Calculated properties

wurtzite CoO(0001) with 5.7 bridging OH per nm² (a model of native cobalt oxide), reaction C6H11* + H2O → C6H12O + H* at a full inhibitor layer of 3-hexyne (bound by hexyne + H* → C6H11*; 2.8 per nm²), slab cell with a surface area of 1.40 nm² by optB88-vdW//r2SCAN+rVV10 (remark: r2SCAN+rVV10 missed its lab check on layers' densities and losses; a higher saddle may lie on the way; a lower path may exist; includes a rearrangement of the surface; this method nearly closes the oxide's gap) → transition-state energy relative to the adsorbed state 2.04 eV
amorphous SiO2 with 4.1 OH per nm², reaction Mo(CO)6 → Mo(CO)5* + CO at a full inhibitor layer of octylphosphonic acid (bound by OctPO3H2 + OH* → PC8H18O3* + H2O; 4.1 per nm²), less one molecule per cell,, 1.45 nm² cell, gas at 10 Pa by transition-state theory on ωB97M-V//r2SCAN+rVV10 (remark: not checked against measurements; an unconfirmed saddle; one patch of a glass that a learned potential made; the reference layer relaxed to a lower form; the separated products may be too high; the slab has a lower form; with estimated vibrations) → log10(r_net / s⁻¹) per site at 150 °C, competing reactions neglected -17.4, log10(r_net / s⁻¹) per site at 250 °C, competing reactions neglected -14.2, log10(r_net / s⁻¹) per site at 350 °C, competing reactions neglected -12.0
amorphous MoO3, OH coverage 4.1 nm⁻² (native MoOx model), reaction Ru(tmm)(CO)3 → Ru(tmm)(CO)2* + CO (Ru(tmm)(CO)3 = tricarbonyl(trimethylenemethane)ruthenium) at a full inhibitor layer of aniline (bound by aniline + OH* → C6H6N* + H2O; 2.7 per nm²), supercell area 1.46 nm², p_gas = 10 Pa by transition-state theory on optB88-vdW//r2SCAN+rVV10 (remark: not checked against measurements; a structure isn't fully relaxed; from a constrained structure, not a true saddle; one patch of a glass that a learned potential made; with estimated vibrations) → log10(r_net / s⁻¹) per site at 150 °C, competing reactions neglected -9.1, log10(r_net / s⁻¹) per site at 250 °C, competing reactions neglected -7.3, log10(r_net / s⁻¹) per site at 350 °C, competing reactions neglected -6.0
wurtzite-phase ZnO(0001) hydroxylated to a coverage of 5.6 bridge-bonded OH per nm², reaction Mo(CO)6 → Mo(CO)5* + CO, supercell area 1.08 nm², p_gas = 10 Pa by transition-state theory on rev-vdW-DF2//r2SCAN+rVV10 (remark: this method missed its lab check on sticking probabilities; the polar slab has an unscreened field) → activation energy for reaction out of the adsorbed state from the Arrhenius equation at 250 °C 0.88 eV, log10 of the rate constant from the adsorbed state in s⁻¹ at 250 °C 4.6, log10 kr (reverse reaction, kr in s⁻¹) at 250 °C 5.4, log10 of the reactive uptake coefficient at 250 °C -10.3
bare W(110), MoF6 adsorbed on a full inhibitor layer of ethanol (bound by EtOH → C2H5O* + ½ H2; 6.7 per nm²), less one molecule per cell,, 1.48 nm² cell by r2SCAN+rVV10 (remark: not checked against measurements; the adsorbed precursor is ionized, so this holds only at about one per cell; the reference layer relaxed to a lower form) → E_ads of the molecule (negative = bound) -2.08 eV
rutile SnO2(110) bearing 4.7 on-top (terminal) OH and 4.7 bridging OH per square nanometre, reaction O-[C3H9Si]* + HfCl4 → O-HfCl3* + [C3H9Si]Cl at a full inhibitor layer of (dimethylamino)trimethylsilane (bound by SiMe3(NMe2) + H* → SiC3H9* + C2H7N; 2.3 per nm²), less one molecule per cell,, supercell area 1.29 nm², p_gas = 10 Pa by transition-state theory on r2SCAN+rVV10 (remark: not checked against measurements; from a constrained structure, not a true saddle; sensitive to the slab's thickness; with estimated vibrations) → log10(r_net / s⁻¹) per site at 150 °C, competing reactions neglected -17.2, log10(r_net / s⁻¹) per site at 250 °C, competing reactions neglected -11.4, log10(r_net / s⁻¹) per site at 350 °C, competing reactions neglected -7.5
clean rhodium (111) surface, reaction Ru(tmm)(CO)3 → C7H5O3Ru* + H* (by C-H scission; Ru(tmm)(CO)3 = tricarbonyl(trimethylenemethane)ruthenium) at a full inhibitor layer of aniline (bound by aniline → C6H6N* + ½ H2; 3.0 per nm²), less one molecule per cell,, supercell area 0.99 nm², p_gas = 10 Pa by transition-state theory on rev-vdW-DF2//r2SCAN+rVV10 (remark: not checked against measurements; assumes that the H is carried off; its electronic state is in doubt; r2SCAN+rVV10's magnetism here may be an artefact; with estimated vibrations) → log10(r_net / s⁻¹) per site at 150 °C, competing reactions neglected -2.0, log10(r_net / s⁻¹) per site at 250 °C, competing reactions neglected -2.1, log10(r_net / s⁻¹) per site at 350 °C, competing reactions neglected -2.1
TiN(111) terminated by a full O overlayer where the next N plane would sit, with one H per three O, reaction O-H* + Ru(cymene)(chd) → O-Ru(cymene)(chd·H)* (Ru(cymene)(chd) = (1,3-cyclohexadiene)(p-cymene)ruthenium), supercell area 0.93 nm², p_gas = 10 Pa by transition-state theory on r2SCAN+rVV10 (remark: this method missed its lab check on sticking probabilities; a higher saddle may lie on the way; crowded by its periodic images) → activation energy for reaction out of the adsorbed state from the Arrhenius equation at 250 °C 1.16 eV, log10 of the prefactor of the reaction from the adsorbed state in s⁻¹ at 250 °C 13.1, log10 of the rate constant from the adsorbed state in s⁻¹ at 250 °C 1.9, log10 kr (reverse reaction, kr in s⁻¹) at 250 °C 7.8, log10 of the gross forward rate per site in s⁻¹ at 250 °C, not corrected for the reverse reaction -0.4
clean ruthenium (0001) surface, reaction [C9H15N2]* + Ru(EtCp)2 → EtCp* + [C9H15N2]Ru(EtCp)* (Ru(EtCp)2 = bis(ethylcyclopentadienyl)ruthenium) at a full inhibitor layer of 1,3-diisopropylimidazol-2-ylidene (bound by IiPr → C9H15N2* + ½ H2; 1.9 per nm²), supercell area 1.57 nm², p_gas = 10 Pa by transition-state theory on r2SCAN+rVV10 (remark: not checked against measurements; from a constrained structure, not a true saddle; the final products' energy is unknown; with estimated vibrations) → log10(r_net / s⁻¹) per site at 150 °C, competing reactions neglected -68.2, log10(r_net / s⁻¹) per site at 250 °C, competing reactions neglected -55.5, log10(r_net / s⁻¹) per site at 350 °C, competing reactions neglected -46.8
a-HfO2 slab with 6.7 surface OH per nm², ZrCl4 adsorbed on a full inhibitor layer of butanethiol (bound by BuSH + OH* → C4H9S* + H2O; 3.3 per nm²), less one molecule per cell,, supercell area 1.19 nm², p_gas = 10 Pa by transition-state theory on HSE06-D3(BJ)//r2SCAN+rVV10 (remark: not checked against measurements; one patch of a glass that a learned potential made; with estimated vibrations) → common logarithm of the fraction of sites occupied by the intact molecule at equilibrium at 250 °C, disregarding reactions 0.0
amorphous Si2N2O functionalized with NH2 at 1.7/nm², OH at 3.4/nm² and NH at 3.4/nm², reaction N-H* + Ru(EtCp)2 → N-Ru(EtCp)* + EtCpH (Ru(EtCp)2 = bis(ethylcyclopentadienyl)ruthenium) at a full inhibitor layer of (dimethylamino)trimethylsilane (bound by SiMe3(NMe2) + H* → SiC3H9* + C2H7N; 2.5 per nm²), supercell area 1.18 nm², p_gas = 10 Pa by transition-state theory on rev-vdW-DF2//r2SCAN+rVV10 (remark: not checked against measurements; a higher saddle may lie on the way; from a constrained structure, not a true saddle; its edge-sharing tetrahedra may be unusually reactive; one patch of a glass that a learned potential made; the slab has a lower form; with estimated vibrations) → log10(r_net / s⁻¹) per site at 150 °C, competing reactions neglected -36.1, log10(r_net / s⁻¹) per site at 250 °C, competing reactions neglected -29.5, log10(r_net / s⁻¹) per site at 350 °C, competing reactions neglected -25.0
Si0.5Ge0.5(100)-(2×1), with one H on each dimer atom versus methylated amorphous SiO2 (a model of SiOCH), with 2.8 Si-CH3 and 1.4 OH per nm², initial uptake of bis(ethylcyclopentadienyl)ruthenium with no inhibitor, gas-phase precursor at a pressure of 10 Pa by transition-state theory on optB88-vdW//r2SCAN+rVV10 (no better than guessing on published processes) (remark: r2SCAN+rVV10 missed its lab check on sticking probabilities; first steps on ideal surfaces, not a film's selectivity; one patch of a glass that a learned potential made; the slab may have a lower form; this approach missed its lab check on selectivity; uptake on SiOCH may be too high) → base-10 logarithm of the uptake rate on H-passivated SiGe divided by that on SiOCH at 250 °C 0.3, base-10 logarithm of the uptake rate on H-passivated SiGe divided by that on SiOCH at 350 °C -0.2
bare Ge(100), with buckled dimers (p(2×2)), reaction PH2(tBu) → PH(tBu)* + H* (PH2(tBu) = (tert-butyl)phosphine), 1.28 nm² cell, gas at 10 Pa by transition-state theory on rev-vdW-DF2//r2SCAN+rVV10 (remark: this method missed its lab check on sticking probabilities; a lower path may exist; the product can fall back, so it assumes a further step that takes 1 s) → log10(r_net / s⁻¹) per site at 150 °C, competing reactions neglected 1.4, log10(r_net / s⁻¹) per site at 250 °C, competing reactions neglected -0.6, log10(r_net / s⁻¹) per site at 350 °C, competing reactions neglected -2.6, log10(r_net / s⁻¹) per site at 450 °C, competing reactions neglected -4.1
bare cubic-phase TaN(100) with a distortion, MoO2Cl2 adsorbed on a full inhibitor layer of (dimethylamino)trimethylsilane (bound by SiMe3(NMe2) → SiC5H14N* + ½ H2; 1.9 per nm²), less one molecule per cell,, slab cell with a surface area of 1.54 nm² by transition-state theory on r2SCAN+rVV10 (remark: not checked against measurements; a better pose may have been missed; its electronic state is in doubt; the ideal slab's distortion is peculiar to this cell; with estimated vibrations) → Arrhenius activation energy of molecular desorption at 400 °C 5.47 eV, lg(A/s⁻¹) for desorption of the undissociated molecule, T = 400 °C 19.8, lg(k_des/s⁻¹), molecular desorption, T = 250 °C -33.0, lg(k_des/s⁻¹), molecular desorption, T = 400 °C -21.2, lg(k_des/s⁻¹), molecular desorption, T = 550 °C -13.7
(0001)-oriented hexagonal La2O3 with a hydroxyl-terminated surface carrying 10.0 OH sites per nm², HfCl4 adsorbed on a full inhibitor layer of aniline (bound by aniline + OH* → C6H6N* + H2O; 3.3 per nm²), supercell area 1.20 nm², p_gas = 10 Pa by transition-state theory on ωB97M-V//r2SCAN+rVV10 (remark: not checked against measurements; the slab has a lower form; the surface has many forms, and lower ones may exist; with estimated vibrations) → common logarithm of the fraction of sites occupied by the intact molecule at equilibrium at 250 °C, disregarding reactions -6.4
hydroxylated m-ZrO2(-111) with 4.5 nm⁻² bridging OH, after O-H* + MoOF4 → O-MoOF3* + HF, reaction MoOF3* + H2 → MoHF3(OH)*, supercell area 1.33 nm², p_gas = 10 Pa by transition-state theory on ωB97M-V//r2SCAN+rVV10 (remark: not checked against measurements; includes a rearrangement of the surface; with estimated vibrations) → log10 of the rate constant from the adsorbed state in s⁻¹ at 250 °C -1.9
amorphous Al2O3 with 7.2 OH per nm², reaction C8H11O2Si* + H2 → C8H12O2Si + H* at a full inhibitor layer of trimethoxy(phenyl)silane (bound by SiPh(OMe)3 + H* → SiC8H11O2* + CH4O; 1.8 per nm²), 1.11 nm² cell, gas at 10 Pa by transition-state theory on HSE06-D3(BJ)//r2SCAN+rVV10 (remark: r2SCAN+rVV10 missed its lab check on layers' densities and losses; a higher saddle may lie on the way; one patch of a glass that a learned potential made; the slab has a lower form) → activation energy for reaction out of the adsorbed state from the Arrhenius equation at 250 °C 1.95 eV, log10 of the rate constant from the adsorbed state in s⁻¹ at 250 °C -8.3, log10 of the reactive uptake coefficient at 250 °C -21.8
Si(100)(2×1) saturated with one NH2/H pair per dimer (all NH2 on one side of the row), reaction Ru(dmbd)(CO)3 → Ru(dmbd)(CO)2* + CO (Ru(dmbd)(CO)3 = tricarbonyl(2,3-dimethylbutadiene)ruthenium), slab cell with a surface area of 1.18 nm² by r2SCAN+rVV10 → product-state length of the newly formed Ru–N bond 2.28 Å
clean molybdenum (110) surface, reaction C4H10N* + H2 → BuNH2 + H* at a full inhibitor layer of butylamine (bound by BuNH2 → C4H10N* + ½ H2; 5.9 per nm²), supercell area 1.54 nm², p_gas = 10 Pa by transition-state theory on optB88-vdW//r2SCAN+rVV10 (remark: r2SCAN+rVV10 missed its lab check on layers' densities and losses) → −kB d ln k_des/d(1/T) of the gaseous product at 250 °C 1.20 eV, log10 k_des (k_des in s⁻¹) for the gaseous product at 250 °C 6.5
non-crystalline Si3N4 with 4.3 surface NH2 and 4.3 surface NH per square nanometer, reaction N-H* + HfCl4 → N-HfCl3* + HCl at a full inhibitor layer of pinacolborane (bound by HBpin + H* → BC6H12O2* + H2; 1.7 per nm²), supercell area 1.16 nm², p_gas = 10 Pa by transition-state theory on ωB97M-V//r2SCAN+rVV10 (remark: not checked against measurements; its edge-sharing tetrahedra may be unusually reactive; one patch of a glass that a learned potential made; the separated products may be too high; the slab has a lower form; with estimated vibrations) → −kB d ln k_des/d(1/T) of the gaseous product at 250 °C 0.50 eV, log10 k_des (k_des in s⁻¹) for the gaseous product at 250 °C 11.0
bare NiSi(010) slab cut from the Pnma cell with b as its shortest edge, reaction Ru(EtCp)2 → C14H17Ru* + H* (by C-H scission; Ru(EtCp)2 = bis(ethylcyclopentadienyl)ruthenium), slab cell with a surface area of 1.13 nm² by r2SCAN+rVV10 (remark: this method missed its lab check on barriers; a higher saddle may lie on the way; crowded by its periodic images; the slab has a lower form) → ETS relative to the separated reactants -1.34 eV
clean iridium (111) surface, tricarbonyl(trimethylenemethane)ruthenium adsorbed on a full inhibitor layer of (dimethylamino)trimethylsilane (bound by SiMe3(NMe2) → SiC5H14N* + ½ H2; 1.9 per nm²), supercell area 1.59 nm², p_gas = 10 Pa by transition-state theory on rev-vdW-DF2//r2SCAN+rVV10 (remark: not checked against measurements; it binds more strongly between the inhibitors; rates may be too high at low temperature; with estimated vibrations) → common logarithm of the fraction of sites occupied by the intact molecule at equilibrium at 250 °C, disregarding reactions -9.4
amorphous WO3 with 4.1 OH/nm² (model of the native oxide on W), inhibitor layer of trimethoxy(propyl)silane (bound by Si(nPr)(OMe)3 + H* → SiC5H13O2* + CH4O), slab cell with a surface area of 1.46 nm² by r2SCAN+rVV10 (remark: this method missed its lab check on layers' densities and losses; one patch of a glass that a learned potential made) → saturation coverage, until sites run out or further molecules gain over 0.5 eV less than the first 2.0 molecules per nm²
clean copper (111) surface, reaction AlH3(NMe3) → AlH2(NMe3)* + H* (AlH3(NMe3) = trihydrido(trimethylamine)aluminium) at a full inhibitor layer of aniline (bound by aniline → C6H6N* + ½ H2; 5.4 per nm²), less one molecule per cell,, slab cell with a surface area of 1.48 nm² by r2SCAN+rVV10 (remark: other bonds change too) → reacting Al···H separation at the transition state 2.11 Å, reacting H···Cu separation at the transition state 1.91 Å